DFT results

Compound	Space group	Case	Theory	Remark	Result
a-SiO₂ (4.1 OH/nm²)	-	C atom (in C3H9O3Si; bonded to 3 H and O; one of 3 alike) of the adsorbed product of the step O-H* + SiPh(OMe)3 → O-Si(OMe)3* + C6H6, adsorbate coverage of 0.69 per nm²	r2SCAN ΔSCF on r2SCAN+rVV10 geometries	not checked against measurements; one small patch, and a learned potential made the glass; the surface is metastable, as it has a lower form; the product may have lower forms	carbon 1s core-level binding-energy shift relative to C bonded to 3 H and O in gaseous C6H5Si(OCH3)3 0.09 eV
the reaction CH3CH2OH* → CH3CH2O* + H* on Ru(0001) precovered with 1.3 hfac per nm²	-	1.59 nm² cell, hfac: hexafluoroacetylacetonate	harmonic transition-state theory on rev-vdW-DF2	this method missed its lab check on clean surfaces' barriers; the barrier may be too high, as the path starts above the reactants' lowest state	log10 of the rate constant of the forward reaction in s⁻¹ at 200 °C 3.0; log10 of the rate constant of the forward reaction in s⁻¹ at 300 °C 4.8; log10 of the rate constant of the forward reaction in s⁻¹ at 400 °C 6.1; log10(k_rev/s⁻¹) at 300 °C, per site at unit coverages -0.3
SiO₂/4H-SiC(11̄00) stack	-	C atom (bonded to 1 C at 1.55 Å and 3 Si at 1.93 to 1.96 Å; bonded to the added C; 1.1 Å into the 4H-SiC from the interface) at interstitial C (charge 0; 0.9 Å into the 4H-SiC from the interface) in a stack	HSE06	one small model of the interface; includes a wider rearrangement of the stack; atoms move off their sites	ground-state intrinsic atomic orbital charge q_IAO of C -0.75 e
hydroxylated (001) face of monoclinic-phase HfO₂ bearing 7.6 bridging OH groups per square nanometer	-	O atom (bonded to H and O, and to Hf of the surface) of intact adsorbed H2O2, adsorbate coverage of 0.95 per nm²	r2SCAN on r2SCAN+rVV10 geometries	less sure, as electrons probably drifted into a level that the hole pulls down	Bader charge on core-ionised O, counting the hole's positive charge -0.49 e; Bader electron gain ΔN of the adsorbate in response to core ionization (overestimates the transferred charge) 0.32
Fe/Ta(110), single adatom at a close-packed step	-	-	PBEsol	-	dNN(Ta) at the step foot 2.32 Å; net Bader charge at the bottom of the step -0.60 e; absolute value of the Hirshfeld magnetic moment at the step's foot 1.40 μB
amorphous multicomponent oxide with In, Ga and Zn cations in a mole ratio of 1:4:1	-	O atom (of a hydroxyl; neighbours Zn at 2.01 Å (which has 4 O), Ga at 2.01 Å (5 O); H at 0.966 Å; 0.97 Å from the defect) at interstitial H (charge +1; as a hydroxyl; nearest metals Ga at 2.4 Å, Ga at 2.4 Å, Zn at 2.4 Å, Ga at 2.8 Å and Zn at 3.1 Å)	LAK ΔSCF on r2SCAN geometries	a learned potential made the glass; without the cell's charged background, about 0.2 eV higher per unit of positive charge	core-electron binding energy shift ΔCEBE of O 1s from the O mean in the defect-free film 1.74 eV
Al₃InP₄	No. 215	interstitial nitrogen atom (Nᵢ), atomically ordered alloy	HSE06	a lower state may be missing; the host's gap may be too narrow; this method missed its lab check	(+/0) charge transition level above the VBM 0.75 eV; (+/0) charge transition level below the CBM 1.65 eV; (0/−) charge transition level above the VBM 1.34 eV; (0/−) charge transition level below the CBM 1.06 eV
pristine (111) facet of Cu₂O	-	recoil ejection of Cu from the surface, 4.418 eV Cu recoil perpendicular to and away from the surface, site 1.23 Å below the outermost atom, 1 Cu–O surface bond, cell area 1.24 nm², 0 K, one run	r2SCAN molecular dynamics	may be off, as the trajectory didn't conserve energy well	local magnetic moment in the atomic spheres of the Cu at 15.23 fs 0.00 μB; local magnetic moment in the atomic spheres of the Cu at 31.24 fs 0.00 μB; local magnetic moment in the atomic spheres of the Cu at 45.57 fs 0.00 μB; local magnetic moment in the atomic spheres of the Cu at 63.57 fs 0.00 μB; local magnetic moment in the atomic spheres of the Cu at 84.57 fs 0.00 μB; local magnetic moment in the atomic spheres of the Cu at 108.57 fs 0.00 μB